Computed values

- 4H-SiC, B-P pair (B_Si–P_Si), 4H host, defect with charge 0 and Cs point-group symmetry: PBEsol at r²SCAN's lattice (remark: the defect has a further local mode, which wasn't calculated) mean distance from P to 4 C neighbours (for the defect's P) 1.827 Å, mean distance from B to 3 C neighbours (for the defect's B) 1.740 Å
- sublimation of solid BeCl2 to gaseous BeCl2, framework solid, SG I41/acd, 16 f.u. per primitive cell: r²SCAN-D4//rev-vdW-DF2 (remark: the same calculation in rev-vdW-DF2 missed its lab check on differences between like compounds) static sublimation energy (no vibrations) 132.7 kJ/mol, sublimation enthalpy at 298 K 129.6 kJ/mol, D4 dispersion part of the static sublimation energy 18.6 kJ/mol
- wurtzite AlN(0001) film sandwiched between Ti-terminated TiN(111) electrodes under short-circuit conditions, 8 cation planes thick, rock-salt TiN strained to fit the film, abrupt single-domain model, with 1/3 N added for each outermost cation at its top interface, polarized away from the top interface: LDA on r²SCAN+rVV10 geometries (remark: not checked against measurements) out-of-plane electric field in the film (negative if it opposes the polarization) -2.7 MV/cm
- aqueous H2O2 oxidation, with HCl participating, of the Ge–Si bond in a cluster mimicking SiGe (Ge(SiH3)2(OH)-SiH3), stepwise oxidation by 1 molar preassociated etchant with 3 added explicit waters: r²SCAN-D4/SMD//B3LYP-D4 (remark: this method missed its lab check; the change with temperature is unreliable; ωB97M-V's barriers for Ge and SiGe are far above those from measured etch rates) log10 of the Eyring rate per bond in s⁻¹ (80 °C, 1 mol/L of preassociated etchant) 1.1
- clean AlAs(110), reaction NH3(g) → NH2* + H* (dissociative adsorption; NH2 goes to the Al atom and H to the As atom) at two bonded surface atoms (bare Al and bare As), 1.36 nm² cell: transition-state theory on rev-vdW-DF2//r²SCAN+rVV10 (remark: r2SCAN+rVV10 missed its lab check on barriers) log10 of the rate of crossing the barrier in s⁻¹ (from the gas at 1 Torr, per free site, 550 °C) 2.2, log10 of the rate of crossing the barrier in s⁻¹ (from the gas at 1 Torr, per free site, 700 °C) 2.4, log10 of the rate constant of crossing the barrier in s⁻¹ (from the adsorbed state, 400 °C) 1.4, log10 of the rate constant of crossing the barrier in s⁻¹ (from the adsorbed state, 550 °C) 3.7, log10 of the rate constant of crossing the barrier in s⁻¹ (from the adsorbed state, 700 °C) 5.2
- bare Ge(100), with buckled dimers (p(2×2)), N atom (in C4H13N2Si; bonded to 2 C and Si) of the adsorbed product of the step SiH(NMe2)3 → SiH(NMe2)2* + NMe2*, coverage 0.78 per nm²: r²SCAN ΔSCF on r²SCAN+rVV10 geometries (remark: not checked against measurements; the product may have lower forms) core-level N 1s binding-energy shift (relative to N bonded to 2 C and Si in gaseous SiH(NMe2)3) 0.24 eV, initial-state part of the N 1s shift (relative to N bonded to 2 C and Si in gaseous SiH(NMe2)3) 1.81 eV, final-state (screening) part of the N 1s shift (relative to N bonded to 2 C and Si in gaseous SiH(NMe2)3) -1.57 eV
- Ta4N5 [I4/m], interstitial C, under 1 bar each of CH4 and H2, if no compound forms: PBEsol on rescaled r²SCAN geometries (remark: not checked against measurements) log10 of the solubility in C atoms per host atom (100 °C) -54.2, log10 of the solubility in C atoms per host atom (400 °C) -28.1, log10 of the solubility in C atoms per host atom (800 °C) -15.8
- Si2CN4 [Aea2, No. 41], Hf on the C site: DD-RSH-CAM (remark: spin-orbit coupling matters here, and is left out; less sure for a partly filled d or f shell) transition level above valence band (+1/0) 2.91 eV, transition level below conduction band (+1/0) 4.55 eV
- adsorbate-free Ru(0001), band of the Ru-F stretch of F bonded to Ru and W (2 modes per cell) at the reacting site after the step WF4* → WF3* + F* (earlier: WF6 dissociates at its bond to F, then the fragment gives F to the face), cell area 1.0 nm²: GGA-PBEsol (remark: not checked against measurements; the product may have lower forms) infrared intensity (per cell, field normal to the surface) 7.4 km/mol
- alpha-quartz SiO2 [P3221], Ga on Si's site next to interstitial Cu, charge -1, spin 1/2, about C1 symmetry, nucleus: O with 2 Si at 1.60 to 1.72 Å and 1 Cu at 2.29 Å, 2.29 Å from the atom with the most spin: r²SCAN on HSE06 geometries (remark: this charge is never the stable one) quadrupole coupling eQVzz/h of ¹⁷O -4.52 MHz, net spin on the atom (in its Voronoi cell) 0.148 electrons
- BaF2 (111) surface, reaction Ba(NH3)2* + 2 F* → Ba vacancy + BaF2(NH3)2(g) at a top Ba atom (originally bonded to 7 F), 1.48 nm² surface cell: ωB97M-V//r²SCAN+rVV10 (remark: not checked against measurements) desorption energy of the etch product 5.68 eV
- SiH2I2 adsorbed on Si-terminated PtSi(011) (axes b < a < c) precovered with 10.1 F per nm², 1.58 nm² cell: optB88-vdW//rev-vdW-DF2 (remark: the same calculation in rev-vdW-DF2 missed its lab check on clean surfaces; the surface itself rearranges; the layer rearranges into a lower form than its reference; an adsorbed state may be short-lived; it may split as it lands; the layer has a lower arrangement that the search missed; may include a further rebuilding of the surface) adsorption energy (negative if bound) -0.57 eV
- interstitial H in amorphous In-Si oxide (In:Si = 5:1), Fermi level at the conduction band minimum, against ½H2: HISS (remark: a learned potential made the glass; not checked against measurements) standard deviation over sites of the formation energy (charge +1) 0.34 eV, standard deviation over sites of the formation energy (charge -1, counting only the hydride at -1) 0.26 eV
- β-Ga2O3, F-vacancy pair (F_O–Vac_Ga), 4 O around the Ga site (mean 1.84 Å) and 3 Ga around the O site (mean 1.91 Å), M = 3 μ_B for charge +1, 2 μ_B for charge 0, charge 0 in its metastable form: HSE (remark: the spin is unsure; from an extrapolated curve; such barriers missed their lab check, and real ones can be far lower) classical capture barrier from the configuration-coordinate curves (electron capture at charge +1) 0.68 eV
- h-BN [P63/mmc], C on N's site next to a vacancy of N, at the measured lattice, charge +1, spin 1/2, about Cs symmetry, nucleus: B with 2 N at 1.40 to 1.41 Å, 2.85 Å from the atom with the most spin: HSE (remark: in a test radical the isotropic part was over 25% off the all-electron value) principal ¹¹B hyperfine value (smallest in size) -2.30 MHz, principal ¹¹B hyperfine value (middle in size) -3.93 MHz, principal ¹¹B hyperfine value (largest in size) -4.36 MHz, core-polarization part of the isotropic ¹¹B hyperfine coupling 0.14 MHz
- reaction Ir(Me-amd)(CO)2* → Ir(Me-amd)(CO)* + CO* on Ir(111) precovered with 1.9 Me-amd per nm², 1.61 nm² cell, Me-amd: N,N'-dimethylacetamidinate: harmonic transition-state theory on rev-vdW-DF2 (remark: this method missed its lab check on clean surfaces' barriers; may be too fast, as any rise to the separated fragments isn't counted) log10 of the forward rate constant in s⁻¹ (200 °C) 10.8, log10 of the forward rate constant in s⁻¹ (300 °C) 11.1, log10 of the forward rate constant in s⁻¹ (400 °C) 11.3, log10 of the reaction probability per collision from the gas (300 °C, if the layer doesn't block it) 0.0